| Formula | Symmetry | Case | Theory | Result |
|---|---|---|---|---|
| thortveitite-type Sc2Si2O7 | - | Sc-site Pd, Pd doping level: 16.7% | DSH | theoretical gap between filled and empty levels 4.541 eV; net spin moment of the cell 1 μB; largest spin moment on one atom 0.729 μB |
| G-phase MnAl12 | - | Al-site Sn, 1 out of 24 | r²SCAN+rVV10 | density of states within about 0.4 eV of the Fermi level 0.283 states/eV per atom |
| tetragonal Cs2CdGeTe4 | I-42m | - | PET-MAD-S 1.6 (machine-learned potential) | shear modulus (Hill average) 8.70 GPa; Young's modulus (Hill average) 22.34 GPa; elastic constant C11 27.75 GPa; elastic constant C12 10.82 GPa; elastic constant C13 7.24 GPa; elastic constant C33 53.19 GPa |
| cubic ZrAu2Al | Fm-3m | (110) slab, 4.6 Å thick layer | optPBE-vdW | theoretical band gap 0.00 eV |